Compound & System & Method & Remark & Average ion-clamped dielectric constant ε$_{∞}$ \\
\hline
tetragonal P42/nmc ZrO$_{2}$ with Sc substituting 12.5% of the cation sites and F substituting 6.25% of the anion sites & σ = 0, single SQS configuration, Zr$_{28}$Sc$_{4}$O$_{60}$F$_{4}$ & DFT-r2SCAN & not checked against measurements; the tetragonal cell is distorted, and is tetragonal only on average & 4.85 \\
monoclinic (P21/c) HfO2 with La on 12.5% of the cation sites and compensating vacancies on 3.12% of the O sites, with the dopants clustered on neighbouring sites & supercell of Hf$_{28}$La$_{4}$O$_{62}$, σ$_{ij}$ = 0 for all components & r2SCAN+rVV10 & not checked against measurements & 4.53 \\
polar orthorhombic (Pca21) ZrO$_{2}$ with La on 6.25% of the cation sites and Mo on 3.12% of the cation sites & σ = 0, single SQS configuration, Zr$_{29}$La$_{2}$MoO$_{64}$ & r2SCAN+rVV10 & not checked against measurements & 5.13 \\
polar orthorhombic (Pca21) ZrO2 with Sr on 3.12% of the cation sites and W on 3.12% of the cation sites & stress-free, one quasi-random Zr30SrWO64 cell & DFT-r2SCAN & not checked against measurements & 5.05 \\